* an extra Cu atom in amorphous Ru70Ta30, relaxed from the largest voids, mean over sites: DFT (r2SCAN) (remark: this method missed its lab check; a learned potential made the glass; single hops understate the barrier to diffusion) energy barrier of the most facile single hop 1.37 eV